We ran GGA-PBEsol on the (100) tetragonal InNp₂Pd₂ surface in P4/mbm, no. 127 (film 3.8 angstroms in thickness) (remark: not the ground state) and found that its spin polarisation near the Fermi level is 87.33 % and its largest spin moment on one atom is 3.745 μB.

We ran GGA-PBEsol on the (110) tetragonal Fe₂InTi surface in P4/mmm, no. 123 (film 4.2 angstroms in thickness) (remark: doubtful) and found that its density of states within about 0.2 eV of the Fermi level is 0.920 states/eV per atom, its spin polarisation near the Fermi level is -23.58 % and its largest spin moment on one atom is 1.824 μB.

We ran r²SCAN on the Mo_Cu defect in stannite Cu₂HgSe₄Sn (substituted fraction x = 1/8) and found that its substitution energy is 2.2 eV.

When the (001) monoclinic AlIn₂ surface in C2/c, no. 15 (film 6.7 angstroms in thickness) is calculated with HSE, the work function is 4.1 eV.

We ran HSE on the neutral v_O defect (site 3 of 4) in tetragonal lutetium pyrosilicate (Lu₂Si₂O₇) in P4₁2₁2, no. 92 (simulation box of 44 atoms) and found that its mean outward shift of the defect site's first shell of neighbours is -0.226 Å and its largest shift of a host atom is 0.236 Å.

When the Ag_Pd defect in tetragonal CoPdV₂ in P4/mmm, no. 123 (substituted fraction x = 1/8) is calculated with r²SCAN, the substitution energy is 1.3 eV.

When the Sn_In defect in cubic InPd₃ in Pm3̄m, no. 221 (substituted fraction x = 1/8) is calculated with TM, the density of states within about 0.4 eV of the Fermi level is 0.735 states/eV per atom.

We ran vdW-DF-cx on the (100) tetragonal IrLaRhSb₂ surface in P4/nmm, no. 129 (film 9.1 angstroms in thickness) and found that its density of states within about 0.2 eV of the Fermi level is 0.619 states/eV per atom.

When monoclinic AgSr₂ in C2/m, no. 12 is calculated with vdW-DF, the density of states within about 0.4 eV of the Fermi level is 0.712 states/eV per atom.

We ran MACE-MPA-0 (machine-learned potential) on the neutral v_Ru defect (site 2 of 3) in tetragonal CoCu₃Ru₃Ti₅ in P4mm, no. 99 (48-atom host supercell, chemical potentials taken from the elemental phases) and found that its defect formation energy is 1.7 eV.

We ran HISS on N substituting for O (site 3 of 3) in Ba2LaRuO6 in P-1 (1 in 24) (remark: not the ground state) and found that its calculated widest gap near the Fermi level is 2.695 eV, its calculated gap between filled and empty levels is 2.695 eV, its net spin moment of the cell is 9 μB and its largest spin moment on one atom is 1.969 μB.

We ran GGA-PBEsol on the Cr_Co defect in double perovskite CoO₆Sr₂Te (substituted fraction x = 1/4) and found that its substitution energy is -2.2 eV.

When the (0001) rhombohedral Al₂Pd₃Zn₂ surface in R3̄m, no. 166 (film 13.6 angstroms in thickness) is calculated with MACE-MPA-0 (machine-learned potential), the surface energy is 1.0 J/m2.

When the Cd_Ag defect in tetragonal AgZr₄ in I4/mmm, no. 139 (substituted fraction x = 1/5) is calculated with r2SCAN+SOC (remark: doubtful: it includes the strain energy of another functional's geometry), the substitution energy is -0.1 eV.

We ran r2SCAN+SOC on triclinic C₇Hf₈NZr₂ in P1, no. 1 (pair in the close arrangement) (remark: doubtful: it includes the strain energy of another functional's geometry) and found that its interaction energy of the pair (negative for attraction) is 0.053 eV.

We ran HSE on Sr2Ca in I4/mmm and found that its calculated band gap is 0.0 eV.